Computed values

Q: What does rev-vdW-DF2 give for (CH₃Cl)₂(Cl₂) [P1̄, triclinic]?
A: The computed band gap is 2.8 eV.

Q: What does HSE06 give for Cr₃Mo₃N₅ [Cm, monoclinic]?
A: The computed band gap is 0.0 eV.

Task: estimate the HSE06 result for KLiLa₅MoTc₄O₁₈ [P1, triclinic].
Answer: computed band gap 1.3 eV

Q: What does HSE06 give for Li₇Nb₂O₉ [P1̄, triclinic]?
A: The computed band gap is 2.9 eV.